{"formula": "polar Pca2_1 HfO2(001) slab between the (110) faces of two molybdenum electrodes shorted together", "case": "8 cation planes thick, bcc Mo strained to fit the film, abrupt single-domain model, polarization counted from cubic fluorite, with 1/2 O added for each outermost cation at its top interface, polarized away from the top interface, at the interface that the polarization points toward", "xc": "r2SCAN+rVV10", "remark": "not checked against measurements", "interfacial O–Mo contact density (O in the film, Mo in the electrode) [per nm²]": 8.9, "d_min(O_film–Mo_electrode) [Å]": 2.06, "average O–Mo contact length (O in the film, Mo in the electrode) [Å]": 2.14, "interfacial Hf–Mo contact density (Hf in the film, Mo in the electrode) [per nm²]": 28.0, "d_min(Hf_film–Mo_electrode) [Å]": 2.81, "average Hf–Mo contact length (Hf in the film, Mo in the electrode) [Å]": 3.22}